DFT results

ωB97X-D3(BJ) run on TS of the protolysis Ga(CH3)2Cl(g) + HCl(g) → Ga(CH3)Cl2(g) + CH4(g), on the singlet potential energy surface finished: breaking Ga–C bond length = 2.08 angstrom, breaking-bond Ga-C MBO = 0.73, breaking H–Cl bond length = 1.50 angstrom, breaking-bond H-Cl MBO = 0.55, length of the developing gallium–chlorine bond = 2.48 angstrom, Mayer bond order of the incipient Ga···Cl bond = 0.46
ωB97X-D3(BJ) run on gas-phase reaction Ga(C2H5)2I + HI → Ga(C2H5)I2 + C2H6 finished: r(Ga–C) of the reacting bond in the first reactant = 1.96 angstrom, BO_Mayer(Ga–C) of the reacting bond in reactant 1 = 1.03, Ga Hirshfeld charge (first reactant) = 0.46 e, second reactant's reacting H–I bond length = 1.61 angstrom, Mayer's bond order for the reacting hydrogen-iodine bond in the second-listed reactant = 0.99